Simulation summary

the reaction Ru(dmbd)(CO)2* → Ru(dmbd)(CO)* + CO* on Ru(0001), dmbd: 2,3-dimethylbutadiene / rev-vdW-DF2 (remark: this method missed its lab check) / Ea from the adsorbed reactant 0.44 eV
decomposition of surface-bound CH₃OH to surface-bound CH₂OH and H on Mo(110) with 6.2 coadsorbed Br atoms per nm², in-plane cell area 1.12 nm² / r²SCAN+rVV10//rev-vdW-DF2 (remark: the same calculation in rev-vdW-DF2 missed its lab check on clean surfaces' barriers) / Ea from the adsorbed reactant 1.04 eV / ETS − E(separately adsorbed products) 1.11 eV / TS energy shift, covered minus clean surface, gas-referenced 0.36 eV
ligand-loss step (cyclo[C(CHCH₃)CHCHCHCH])Rh(COD)(ad) → cyclo[C(CHCH₃)CHCHCHCH](ad) + Rh(COD)(ad) on the (111) facet of Rh, cod: 1,5-cyclooctadiene / rev-vdW-DF2 (remark: this method missed its lab check) / Ea from the adsorbed reactant 0.05 eV
the reaction Si(CH3)3(OC(CH3)(CHC(CH3)(O)))* → Si(CH3)2(OC(CH3)(CHC(CH3)(O)))* + CH3* on Ir(111) / RPBE//rev-vdW-DF2 (remark: the reactant is unbound in this method, so this means little) / Ea from the adsorbed reactant 1.75 eV